HgMnS₂ [Cm], -1.6% biaxial strain in the (001) plane by DFT (PBE) => length of lattice vector a 6.858 Å, b lattice parameter 4.026 Å, lattice constant c 6.792 Å, theoretical density 5.662 g/cm^3, average nearest-neighbor distance ⟨dNN⟩ 2.420 Å, d_min(S–first shell) 2.369 Å
ZrVBi3Sb [Pnnm] by DFT (PBE) => length of lattice vector a 10.03 Å, b lattice parameter 15.15 Å, lattice constant c 4.018 Å
CuPt [P4/mmm], at 6 GPa by DFT (PBE) => length of lattice vector a 2.750 Å, lattice constant c 3.579 Å, theoretical density 15.87 g/cm^3, average nearest-neighbor distance ⟨dNN⟩ 2.642 Å, d_min(Pt–first shell) 2.642 Å, distance from Pt to its farthest first-shell neighbor 2.750 Å [measured: CuPt (hongshiite, R-3m) at ambient pressure: density 15.63 g/cm³]
RuCoGa₂ [Fm3̄m] by DFT (PBEsol) => length of lattice vector a 5.847 Å, theoretical density 9.951 g/cm^3, average nearest-neighbor distance ⟨dNN⟩ 2.532 Å
ZrTaC₂ [R3̄m] by DFT (PBE) => length of lattice vector a 3.233 Å, lattice constant c 15.92 Å, theoretical density 10.23 g/cm^3, average nearest-neighbor distance ⟨dNN⟩ 2.271 Å, d_min(Zr–first shell) 2.331 Å, distance from Zr to its farthest first-shell neighbor 2.331 Å
hcp Zn [P6₃/mmc] by DFT (PBEsol) => length of lattice vector a 2.636 Å, lattice constant c 4.671 Å, theoretical density 7.723 g/cm^3, average nearest-neighbor distance ⟨dNN⟩ 2.636 Å [measured: a = 2.664, c = 4.944 Å (hcp), density 7.14 g/cm³ (hcp, 293 K)]
Li₂TiWO₆ [P4/m] by DFT (PBEsol) => length of lattice vector a 5.250 Å, lattice constant c 3.813 Å, theoretical density 5.397 g/cm^3, average nearest-neighbor distance ⟨dNN⟩ 1.984 Å
HfN [P6₃/mmc], started as P63/mmc by DFT (PBEsol) => length of lattice vector a 3.120 Å, lattice constant c 5.379 Å, theoretical density 14.10 g/cm^3, average nearest-neighbor distance ⟨dNN⟩ 2.248 Å, minimum nearest-neighbour distance for Hf 2.248 Å [measured: HfN (cubic, Fm-3m): density 13.8 g/cm³ (298 K)]